Calculated properties

a-InGaZnO4 cooled at a rate of 270 × 10¹² K/s, O atom (bonded to 4 In; to 4 In and 1 Zn without the defect; 3.49 Å from the defect) at interstitial H (charge -1; as H on metal; nearest metals Zn at 1.6 Å, Zn at 1.8 Å, In at 2.7 Å, Zn at 3.2 Å and Zn at 3.6 Å) by HSE06 on r²SCAN geometries (remark: such values missed their lab check; a learned potential made the glass; the structure isn't a minimum in HSE06; usually not the lowest form at this charge) → electric quadrupole coupling constant C_Q of the O-17 nucleus 6.31 MHz